Simulation summary

When LaCrO3(001) on top of CaTiO3(001) is calculated with r2SCAN+rVV10, the work of separation W_sep is 3.27 J/m2, the shortest film–substrate distance is 1.96 Å and the interface dipole is 0.12 eV.
We ran r2SCAN+rVV10 on 1L-MoSi2N4 contacted by Cd(0001) and found that its ideal work of separation (unrelaxed) is 0.399 J/m2, its height of the monolayer above the substrate surface is 3.315 Å, its contact work function is 3.920 eV and its change in E_vac after adding the 2D layer is -0.373 eV.
When the BeTe(001)–CoSi2 interface is calculated with r2SCAN with HSE06 band edges (remark: this method failed a lab check: a barrier's change between two contacts on one III–V crystal; this method failed a lab check: a barrier's change between two nitrides or other such compounds on Si or Ge), the n-SBH is 2.16 eV and the p-SBH is 0.24 eV.
We ran r2SCAN with HSE06 band edges on BeCu on AlN(10-10) (remark: this method failed its lab check) and found that its n-SBH is 2.69 eV and its p-SBH is 2.92 eV.
When Be in place of Ga at the interface of Pd(001) on GaN(0001) (1.42×10¹⁴ per cm²) is calculated with r2SCAN meta-GGA (remark: the reference site may not be converged; a lone dopant may differ; an idealized interface; this method failed its lab check on Si and Ge), the segregation energy E_seg from the GaN interior is -0.84 eV.
When B13C2(0001) on top of GdScO3(110) is calculated with r2SCAN+rVV10, the shortest film–substrate distance is 1.42 Å and the interface dipole is 2.51 eV.
When Sn(100) on BaF2(110) (fluorite structure) is calculated with r2SCAN+rVV10, the interfacial spacing d is 2.84 Å.
We ran r2SCAN meta-GGA on amorphous LuPrO3 on monolayer WS2 (remark: a learned potential made the glass; this method failed its lab check) and found that its density ρ of the insulating film is 7.798 g cm⁻³ and its insulator's high-frequency relative permittivity ε∞ is 3.979.
When Pt2Si3(0001) on top of CoPt(100) is calculated with r2SCAN+rVV10, the work of separation W_sep is 4.31 J/m2, the shortest film–substrate distance is 2.29 Å and the work function difference (Pt2Si3 minus CoPt) is -0.62 eV.
When TmOI(001)/PbSe(100) is calculated with r2SCAN+rVV10 with HSE06 band edges (remark: 4f levels left out), the VBO (TmOI relative to PbSe) is -2.27 eV.
When Pb(001) on a MoSi2(101) (molybdenum disilicide structure) substrate is calculated with r2SCAN+rVV10, the work of separation W_sep is 1.43 J/m2, the work of adhesion (capped at twice the metal surface energy) is 0.93 J/m2, the contact angle is 0 degrees and the interfacial spacing d is 2.15 Å.
When AcH2(111) on top of Cu2MgSiS4(010) is calculated with r2SCAN+rVV10, the shortest film–substrate distance is 1.62 Å and the interface dipole is -1.26 eV.
When the Si(110)–IrSi interface, with interfacial H is calculated with r2SCAN with HSE06 band edges (remark: this method failed its lab check), the n-SBH is 0.69 eV and the p-SBH is 0.43 eV.
When Ge in place of Si at the interface of Mo(110) on 4H-SiC(0001) (1.22×10¹⁴ per cm²) is calculated with HSE06 hybrid DFT (remark: the cell has a built-in field; an idealized interface; the same calculation in r2SCAN failed its lab check on Si and Ge), the n-type Schottky barrier ΦBn is 2.00 eV and the p-type Schottky barrier height is 1.14 eV.
We ran r2SCAN with HSE06 band edges on the Si(110)–ScCu interface (remark: this method failed its lab check) and found that its n-SBH is 0.30 eV and its p-SBH is 0.82 eV.
We ran r2SCAN+rVV10 on Fd-3m LaRu2(111) on I41/amd SrCu2O2(100) (remark: this method failed a lab check: work of separation) and found that its work of separation W_sep is 2.22 J/m2.